{"formula": "Sn3SeS5", "sg": "R3, no. 146", "xc": "PET-OMAD-S+D3(BJ) (machine-learned potential)", "lowest optical phonon at the zone centre (negative if imaginary) [cm⁻¹]": 68.87}
{"formula": "V2TaC", "sg": "Cmcm, no. 63", "xc": "HSE06", "lowest optical phonon at the zone centre (negative if imaginary) [cm⁻¹]": 136.2}
{"formula": "HfSe2BrCl", "sg": "P1, no. 1", "xc": "r2SCAN+D3(BJ)", "remark": "doubtful", "mean electron mass [electron masses]": 1.31}
{"formula": "Bi2RbAgS4", "sg": "C2, no. 5", "xc": "PBEsol", "calculated band gap [eV]": 0.82}